Relaxed structures from a DFT study of Au on Ga's site in Ga2O3 (C2/m)

They can include metastable forms and reference structures, such as a clean host or a free molecule. Learned potentials proposed many of the starting structures, and made any amorphous part.

A periodic cell (AuGa67O102, charge +1, net moment 1 μB), relaxed in HSE06:
170
Lattice="-3.3507 -4.5598 -11.2842 -1.3888 -12.1593 5.641 -10.8679 6.0797 -5.6454" pbc="T T T"
Ga -13.522 1.514 -15.268
O -13.065 -4.558 -13.492
O -13.077 -1.519 -13.491
O -13.061 1.517 -13.493
Ga -10.174 -3.044 -12.942
Ga -10.174 -0.012 -12.941
O -9.183 -4.564 -12.664
O -9.181 -1.527 -12.654
Ga -13.404 -6.079 -12.339
Ga -13.404 -3.04 -12.336
Ga -13.403 0 -12.335
O -11.514 -6.08 -11.651
O -5.383 -4.563 -11.656
O -11.521 -3.034 -11.652
O -11.52 -0.001 -11.649
O -7.436 -6.076 -10.952
O -13.564 -7.601 -10.93
O -13.572 -4.555 -10.931
O -7.434 -3.046 -10.929
O -13.572 -1.518 -10.928
Ga -5.55 -6.077 -10.255
Ga -11.691 -4.541 -10.254
Ga -11.677 -10.642 -10.243
Ga -11.683 -7.59 -10.248
Ga -5.543 -3.048 -10.242
Ga -11.687 -1.514 -10.24
Ga -11.691 1.513 -10.237
O -9.764 -7.575 -9.881
O -3.642 -6.085 -9.915
O -9.784 -4.528 -9.936
O -9.779 -1.51 -9.916
O -9.788 1.503 -9.904
Ga -8.787 -6.039 -9.683
Ga -8.79 -9.103 -9.649
Ga -8.78 -3.02 -9.64
Ga -8.784 -0.003 -9.612
O -12.013 -12.155 -9.077
O -12.017 -9.116 -9.091
O -5.918 -7.601 -9.099
O -12.032 -6.065 -9.097
O -5.879 -4.563 -9.09
O -12.035 -3.03 -9.082
O -5.883 -1.536 -9.076
O -12.041 0.001 -9.078
O -12.007 3.043 -9.086
O -8.231 -5.893 -7.936
O -8.311 -2.976 -7.867
O -8.321 -12.168 -7.838
O -8.342 -9.149 -7.83
O -8.317 0.026 -7.843
Ga -5.4 -7.601 -7.356
Ga -5.44 -10.647 -7.301
Ga -11.59 -9.153 -7.32
Ga -11.593 -6.028 -7.33
Ga -5.444 -4.561 -7.311
Ga -11.569 -3.017 -7.311
Ga -5.436 -1.527 -7.301
Ga -11.57 0.012 -7.307
Ga -11.564 3.045 -7.307
O -10.606 -7.588 -7.084
O -4.446 -12.161 -7.018
O -10.576 -10.645 -7.003
O -4.456 -9.122 -7.011
O -4.456 -6.08 -7.009
O -10.568 -4.54 -7.032
O -4.451 -3.048 -7.01
O -10.576 -1.503 -7.017
O -10.577 1.527 -7.013
O -10.568 4.562 -7.03
Ga -8.658 -13.704 -6.689
Ga -8.656 -4.461 -6.718
Ga -2.542 -3.042 -6.693
Ga -8.665 -1.479 -6.689
Ga -8.666 1.53 -6.669
Ga -8.674 -10.711 -6.63
Au -8.673 -7.587 -6.634
O -6.769 -13.687 -6.005
O -6.77 -10.651 -5.991
O -12.903 -9.118 -6.013
O -6.78 -7.6 -6.035
O -12.897 -6.08 -6.015
O -6.777 -4.554 -5.995
O -6.777 -1.513 -6.001
O -6.774 1.523 -5.986
O -8.825 -12.191 -5.264
O -8.831 -6.064 -5.303
O -2.699 -4.556 -5.283
O -8.83 -3.033 -5.289
O -2.694 -1.522 -5.283
O -8.831 0.008 -5.276
O -8.824 3.045 -5.271
O -8.811 -9.283 -5.171
Ga -6.923 -12.189 -4.584
Ga -13.07 -7.604 -4.607
Ga -6.902 -6.044 -4.56
Ga -6.935 -3.021 -4.6
Ga -6.939 0.008 -4.586
Ga -6.935 3.041 -4.584
Ga -6.925 -9.183 -4.526
O -5.021 -15.204 -4.278
O -5.016 -12.168 -4.271
O -5.025 -9.121 -4.273
O -11.132 -7.616 -4.322
O -5.017 -6.082 -4.276
O -11.146 -4.56 -4.292
O -5.03 -3.04 -4.266
O -11.161 -1.518 -4.274
O -5.029 0.003 -4.268
O -11.165 1.521 -4.267
Ga -4.032 -13.688 -3.981
Ga -4.034 -10.647 -3.979
Ga -4.027 -7.605 -3.976
Ga -10.204 -6.086 -3.959
Ga -4.032 -4.554 -3.982
Ga -10.17 -3.034 -3.983
Ga -4.04 -1.517 -3.991
Ga -10.175 0.002 -3.98
Ga -10.17 3.037 -3.983
Ga -10.204 -9.148 -3.93
O -7.271 -7.599 -3.46
O -7.254 -10.685 -3.401
O -7.297 -4.551 -3.437
O -7.288 -1.517 -3.44
O -7.284 1.524 -3.43
O -3.575 -13.685 -2.207
O -3.581 -10.643 -2.204
O -9.706 -9.112 -2.182
O -3.587 -7.602 -2.201
O -9.7 -6.081 -2.209
O -3.587 -4.564 -2.207
O -9.708 -3.041 -2.211
O -3.573 -1.523 -2.221
O -3.57 1.513 -2.212
Ga -6.829 -7.602 -1.666
Ga -6.826 -4.555 -1.66
Ga -6.826 -1.519 -1.668
Ga -6.813 -10.655 -1.625
O -5.829 -12.176 -1.356
O -5.838 -9.12 -1.38
O -5.842 -6.08 -1.385
O -11.956 -4.562 -1.387
O -5.839 -3.038 -1.367
Ga -3.921 -3.037 -1.065
Ga -3.918 -0.006 -1.065
Ga -3.923 -12.166 -1.05
Ga -3.925 -9.122 -1.045
Ga -10.053 -7.594 -1.027
Ga -3.929 -6.083 -1.048
Ga -10.051 -4.554 -1.047
O -2.036 -9.118 -0.363
O -8.16 -7.594 -0.36
O -2.043 -6.075 -0.36
O -8.16 -4.556 -0.36
O -2.039 -3.041 -0.369
O -4.085 -10.641 0.36
O -4.091 -7.598 0.364
O -10.215 -6.081 0.359
O -4.095 -4.557 0.359
Ga -2.202 -10.633 1.043
Ga -2.203 -4.566 1.033
Ga -2.205 -7.597 1.05
O -6.412 -9.116 1.373
O -6.411 -6.071 1.387
Ga -5.427 -10.638 1.658
Ga -5.424 -7.597 1.668
O -2.512 -12.163 2.193
O -2.538 -9.121 2.204
O -2.557 -6.075 2.21
Ga -2.081 -12.158 3.976
Ga -2.08 -9.122 3.979

A periodic cell (AuGa67O102), relaxed in HSE06:
170
Lattice="-3.3507 -4.5598 -11.2842 -1.3888 -12.1593 5.641 -10.8679 6.0797 -5.6454" pbc="T T T"
Ga -13.524 1.508 -15.274
O -13.069 -4.557 -13.496
O -13.085 -1.521 -13.491
O -13.07 1.51 -13.497
Ga -10.181 -3.047 -12.938
Ga -10.186 -0.014 -12.935
O -9.179 -4.562 -12.681
O -9.192 -1.529 -12.654
Ga -13.398 -6.083 -12.346
Ga -13.422 -3.039 -12.337
Ga -13.425 -0.004 -12.336
O -11.514 -6.078 -11.663
O -5.372 -4.559 -11.678
O -11.538 -3.028 -11.661
O -11.54 -0.007 -11.65
O -7.426 -6.071 -10.976
O -13.544 -7.601 -10.943
O -13.58 -4.551 -10.936
O -7.43 -3.055 -10.927
O -13.59 -1.518 -10.928
Ga -11.66 -7.581 -10.251
Ga -5.549 -6.076 -10.259
Ga -11.699 -4.532 -10.26
Ga -5.517 -3.039 -10.262
Ga -11.672 -10.639 -10.244
Ga -11.7 -1.511 -10.242
Ga -11.708 1.508 -10.236
O -9.805 -4.506 -9.981
O -9.744 -7.544 -9.873
O -3.632 -6.095 -9.935
O -9.794 -1.507 -9.919
O -9.825 1.486 -9.882
Ga -8.758 -5.991 -9.667
Ga -8.789 -9.087 -9.62
Ga -8.784 -3.017 -9.642
Ga -8.788 -0.004 -9.614
O -12.014 -12.152 -9.075
O -12.012 -9.112 -9.097
O -5.912 -7.603 -9.102
O -12.044 -6.058 -9.108
O -5.781 -4.544 -9.124
O -12.052 -3.023 -9.084
O -5.853 -1.543 -9.077
O -12.071 -0.001 -9.076
O -12.018 3.044 -9.086
O -8.06 -5.67 -8.056
O -8.312 -2.906 -7.876
O -8.335 -12.163 -7.82
O -8.362 -9.172 -7.809
O -8.32 0.046 -7.844
Ga -5.443 -10.653 -7.296
Ga -11.59 -9.148 -7.319
Ga -5.443 -7.603 -7.341
Ga -11.589 -6.024 -7.342
Ga -5.467 -4.569 -7.328
Ga -11.565 -3.011 -7.318
Ga -5.43 -1.535 -7.3
Ga -11.582 0.019 -7.311
Ga -11.566 3.048 -7.31
O -10.629 -7.582 -7.096
O -10.561 -4.532 -7.057
O -4.436 -12.166 -7.03
O -10.595 -10.65 -6.989
O -4.469 -9.12 -7.018
O -4.475 -6.087 -7.012
O -4.453 -3.058 -7.008
O -10.587 -1.491 -7.016
O -10.585 1.529 -7.008
O -10.566 4.562 -7.036
Ga -8.626 -4.454 -6.781
Ga -8.664 -13.701 -6.676
Ga -2.548 -3.047 -6.696
Ga -8.669 -1.459 -6.687
Ga -8.668 1.537 -6.665
Ga -8.686 -10.7 -6.586
Au -8.694 -7.581 -6.648
O -6.756 -13.698 -6.009
O -6.755 -10.686 -5.983
O -12.911 -9.125 -6.014
O -6.798 -7.612 -6.019
O -12.894 -6.073 -6.022
O -6.761 -4.525 -5.982
O -6.77 -1.495 -6
O -6.767 1.524 -5.977
O -8.822 -12.247 -5.253
O -8.831 -6.041 -5.323
O -2.713 -4.559 -5.282
O -8.827 -3.02 -5.305
O -2.686 -1.524 -5.285
O -8.832 0.014 -5.275
O -8.822 3.04 -5.263
O -8.797 -9.488 -5.043
Ga -6.908 -12.194 -4.581
Ga -13.058 -7.612 -4.613
Ga -6.926 -6.056 -4.583
Ga -6.938 -3.025 -4.611
Ga -6.933 0.009 -4.586
Ga -6.934 3.042 -4.579
Ga -6.965 -9.203 -4.512
O -4.988 -15.196 -4.301
O -4.992 -12.18 -4.281
O -5.042 -9.121 -4.27
O -11.122 -7.631 -4.321
O -5.034 -6.082 -4.271
O -11.143 -4.567 -4.299
O -5.03 -3.031 -4.261
O -11.16 -1.526 -4.278
O -5.022 0.011 -4.261
O -11.167 1.514 -4.271
Ga -4.001 -13.688 -3.986
Ga -4.047 -10.642 -3.981
Ga -4.048 -7.605 -3.974
Ga -10.184 -6.095 -3.983
Ga -4.049 -4.555 -3.981
Ga -10.16 -3.043 -4
Ga -4.034 -1.512 -3.996
Ga -10.179 -0.004 -3.982
Ga -10.173 3.029 -3.983
Ga -10.201 -9.177 -3.926
O -7.289 -7.603 -3.45
O -7.174 -10.723 -3.368
O -7.299 -4.555 -3.441
O -7.287 -1.517 -3.444
O -7.286 1.523 -3.428
O -3.563 -13.691 -2.207
O -3.59 -10.641 -2.204
O -9.719 -9.11 -2.167
O -3.598 -7.599 -2.199
O -9.7 -6.082 -2.219
O -3.597 -4.562 -2.204
O -9.701 -3.042 -2.226
O -3.566 -1.521 -2.229
O -3.569 1.521 -2.209
Ga -6.831 -7.606 -1.666
Ga -6.822 -4.558 -1.67
Ga -6.821 -1.518 -1.673
Ga -6.788 -10.668 -1.596
O -5.835 -9.117 -1.358
O -5.845 -6.083 -1.382
O -11.944 -4.563 -1.402
O -5.839 -3.039 -1.371
O -5.812 -12.193 -1.328
Ga -3.912 -12.17 -1.05
Ga -10.039 -4.555 -1.058
Ga -3.922 -3.03 -1.061
Ga -3.911 -0.004 -1.066
Ga -3.924 -9.12 -1.042
Ga -10.051 -7.59 -1.031
Ga -3.937 -6.08 -1.039
O -2.035 -9.116 -0.367
O -8.159 -7.594 -0.357
O -2.05 -6.074 -0.359
O -8.151 -4.555 -0.365
O -2.038 -3.044 -0.372
O -4.082 -10.637 0.363
O -4.092 -7.596 0.374
O -10.209 -6.083 0.354
O -4.101 -4.555 0.368
Ga -2.195 -10.636 1.037
Ga -2.208 -4.566 1.037
Ga -2.205 -7.598 1.05
O -6.411 -9.107 1.382
O -6.409 -6.06 1.384
Ga -5.422 -10.628 1.663
Ga -5.426 -7.584 1.686
O -2.506 -12.166 2.182
O -2.535 -9.125 2.201
O -2.552 -6.08 2.211
Ga -2.072 -12.157 3.962
Ga -2.072 -9.126 3.975

A periodic cell (AuGa67O102, charge -1, net moment 1 μB), relaxed in HSE06:
170
Lattice="-3.3507 -4.5598 -11.2842 -1.3888 -12.1593 5.641 -10.8679 6.0797 -5.6454" pbc="T T T"
Ga -13.514 1.511 -15.274
O -13.056 -4.563 -13.504
O -13.072 -1.524 -13.497
O -13.057 1.513 -13.498
Ga -10.179 -3.052 -12.949
Ga -10.183 -0.016 -12.948
O -9.176 -4.563 -12.679
O -9.196 -1.535 -12.657
Ga -13.394 -6.086 -12.35
Ga -13.417 -3.044 -12.344
Ga -13.419 -0.005 -12.34
O -11.508 -6.084 -11.67
O -5.368 -4.558 -11.671
O -11.532 -3.035 -11.667
O -11.533 -0.012 -11.656
O -7.421 -6.076 -10.959
O -13.543 -7.604 -10.949
O -13.575 -4.553 -10.945
O -7.431 -3.058 -10.918
O -13.583 -1.52 -10.934
Ga -11.68 -10.653 -10.259
Ga -11.692 -4.54 -10.268
Ga -5.51 -3.031 -10.261
Ga -11.656 -7.593 -10.246
Ga -5.542 -6.077 -10.244
Ga -11.692 -1.514 -10.249
Ga -11.701 1.513 -10.242
O -9.798 -4.527 -9.978
O -9.738 -7.573 -9.868
O -3.622 -6.091 -9.936
O -9.785 -1.517 -9.921
O -9.814 1.492 -9.895
Ga -8.779 -9.132 -9.629
Ga -8.756 -6.018 -9.642
Ga -8.783 -3.036 -9.623
Ga -8.784 -0.004 -9.629
O -12.027 -12.167 -9.085
O -12.046 -9.138 -9.124
O -5.884 -7.601 -9.087
O -12.064 -6.054 -9.129
O -5.77 -4.535 -9.123
O -12.044 -3.027 -9.092
O -5.851 -1.531 -9.082
O -12.059 -0.002 -9.085
O -12.016 3.047 -9.087
O -8.039 -5.658 -8.046
O -8.232 -9.333 -7.911
O -8.324 -2.93 -7.857
O -8.323 0.035 -7.854
O -8.337 -12.201 -7.831
Ga -11.624 -6.036 -7.352
Ga -5.441 -10.653 -7.307
Ga -11.627 -9.156 -7.339
Ga -5.439 -7.603 -7.307
Ga -5.46 -4.564 -7.327
Ga -11.561 -3.022 -7.322
Ga -5.425 -1.527 -7.305
Ga -11.579 0.013 -7.318
Ga -11.564 3.044 -7.312
O -10.746 -7.596 -7.121
O -10.578 -4.55 -7.06
O -4.431 -12.168 -7.035
O -10.601 -10.648 -7.018
O -4.45 -9.13 -7.035
O -4.455 -6.077 -7.029
O -4.444 -3.048 -7.018
O -10.588 -1.498 -7.023
O -10.584 1.523 -7.017
O -10.569 4.559 -7.035
Ga -8.667 -13.704 -6.67
Au -8.693 -7.586 -6.742
Ga -8.637 -4.491 -6.727
Ga -2.548 -3.047 -6.689
Ga -8.668 -1.472 -6.688
Ga -8.666 1.533 -6.684
Ga -8.671 -10.686 -6.638
O -6.752 -13.704 -6.008
O -6.736 -10.705 -5.986
O -12.928 -9.142 -6.003
O -12.915 -6.057 -6.007
O -6.735 -4.5 -5.982
O -6.762 -1.488 -6.005
O -6.765 1.523 -5.995
O -6.686 -7.614 -5.933
O -8.821 -12.243 -5.266
O -2.713 -4.565 -5.283
O -8.821 -2.995 -5.296
O -2.686 -1.519 -5.282
O -8.828 0.014 -5.284
O -8.823 3.033 -5.277
O -8.802 -5.904 -5.248
O -8.786 -9.471 -5.089
Ga -6.906 -12.173 -4.59
Ga -6.952 -9.157 -4.564
Ga -13.046 -7.606 -4.615
Ga -6.939 -6.07 -4.597
Ga -6.925 -3.031 -4.609
Ga -6.927 0.003 -4.6
Ga -6.937 3.035 -4.595
O -4.979 -15.193 -4.296
O -4.984 -12.181 -4.274
O -5.023 -9.127 -4.253
O -11.117 -7.613 -4.314
O -5.027 -6.075 -4.253
O -11.162 -4.556 -4.285
O -5.013 -3.02 -4.262
O -11.152 -1.527 -4.286
O -5.017 0.011 -4.262
O -11.155 1.514 -4.282
Ga -3.991 -13.687 -3.982
Ga -4.034 -10.644 -3.98
Ga -10.18 -9.163 -3.965
Ga -4.048 -7.6 -3.981
Ga -10.16 -6.072 -3.998
Ga -4.048 -4.552 -3.98
Ga -10.158 -3.045 -4.003
Ga -4.022 -1.507 -3.985
Ga -10.174 -0.006 -3.989
Ga -10.166 3.03 -3.987
O -7.174 -10.694 -3.391
O -7.305 -7.602 -3.433
O -7.251 -4.54 -3.431
O -7.272 -1.515 -3.446
O -7.283 1.515 -3.439
O -3.555 -13.688 -2.201
O -3.58 -10.642 -2.2
O -9.729 -9.115 -2.19
O -3.586 -7.598 -2.203
O -9.711 -6.08 -2.219
O -3.58 -4.555 -2.207
O -9.699 -3.044 -2.229
O -3.561 -1.519 -2.217
O -3.573 1.513 -2.202
Ga -6.824 -7.601 -1.667
Ga -6.805 -4.556 -1.665
Ga -6.813 -1.521 -1.675
Ga -6.788 -10.654 -1.623
O -5.829 -9.112 -1.354
O -5.831 -6.083 -1.38
O -11.946 -4.563 -1.397
O -5.825 -3.034 -1.359
O -5.813 -12.181 -1.337
Ga -10.052 -7.594 -1.054
Ga -10.037 -4.557 -1.063
Ga -3.913 -3.033 -1.051
Ga -3.91 -0.007 -1.05
Ga -3.917 -12.165 -1.042
Ga -3.921 -9.115 -1.044
Ga -3.924 -6.077 -1.046
O -2.034 -9.112 -0.371
O -8.165 -7.605 -0.37
O -2.042 -6.076 -0.368
O -8.149 -4.556 -0.376
O -2.029 -3.042 -0.365
O -10.213 -6.092 0.342
O -4.088 -10.628 0.368
O -4.088 -7.595 0.373
O -4.088 -4.558 0.352
Ga -2.2 -10.636 1.041
Ga -2.196 -7.604 1.04
Ga -2.203 -4.564 1.048
O -6.428 -6.088 1.34
O -6.418 -9.114 1.377
Ga -5.424 -10.627 1.669
Ga -5.428 -7.592 1.68
O -2.52 -12.168 2.19
O -2.539 -9.122 2.201
O -2.511 -6.093 2.194
Ga -2.071 -12.158 3.964
Ga -2.071 -9.125 3.974
